Compound  Symmetry  System  Functional  E_vac − EF [eV]
Fe2CoNi  #123  (102) surface plane  r2SCAN  4.8
MnCoSi2  P21  (20-1) surface  r2SCAN  4.5
B2 MnZn  Pm-3m  (110) surface  r2SCAN  4.6
Nb2V10Au3Hg  #47  (211) surface plane  PBEsol  4.2
Mn3Co2Si  #227  (111) surface plane  r2SCAN  3.9
Lu2TiTa2Ru10Sn5  #139  (100) surface plane  r2SCAN  4.2
LaCoSi2  #63  (111) surface plane  r2SCAN  3.7
Fe2Ni  #139  (103) surface plane  PBEsol  5.1
WRuSi  #62  (210) surface plane  r2SCAN  4.8
CoCuBe  P4/mmm  (103) surface  PBEsol  5.1
YPtIn  Pnma  (101) surface  r2SCAN  4.1
Ti4CrFeC4H2  #99  (110) surface plane  PBEsol  4.5
W2Al4Si  #12  (31-2) surface plane  r2SCAN  4.6
ThHf2Fe9  #194  (10-12) surface plane  r2SCAN  3.8
FeIr3  #139  (112) surface plane  r2SCAN  5.2
TaIrSi  #62  (210) surface plane  r2SCAN  4.7
Ni2Pd3  #164  (10-11) surface plane  r2SCAN  4.9
Y2FeRu  #139  (112) surface plane  r2SCAN  3.1
Pa2ZnSi2  P4/mbm  (201) surface  r2SCAN  3.6
RhCuZn2  #225  (111) surface plane  r2SCAN  4.4
ThCo2  #141  (105) surface plane  r2SCAN  3.5
AlTi4N3  P63/mmc  (10-10) surface  r2SCAN  3.5
BiSb  #62  (100) surface plane  r2SCAN+D4  3.9
Fe6CoIrPt  #164  (0001) surface plane  r2SCAN  3.8
Os2TaAl  #164  (11-20) surface plane  r2SCAN  4.8
Mo3B  #63  (021) surface plane  r2SCAN  4.6
AgFe2SnC2O4F12  C2/m  (001) surface  r2SCAN+rVV10  7.2
V3Cr2GaSn2  #87  (211) surface plane  r2SCAN  3.8
HfRu3  #221  (111) surface plane  r2SCAN  4.5
Mn4Rh3Pt  #139  (112) surface plane  r2SCAN  4.3
Zr3N  #62  (100) surface plane  r2SCAN  3.1
Mn4OsIr2Ga  #119  (114) surface plane  r2SCAN  4.8